We ran DFT-r2SCAN on a niobium atom occupying a zirconium lattice site (Nb_Zr) in trigonal C2 N1 Zr6 [#162] (1 out of 18) (remark: doubtful: the cells may differ in a second way, such as a distortion that only some of them made, so their differences needn't come from the stated change) and found that its unit-cell parameter a is 5.728 Å.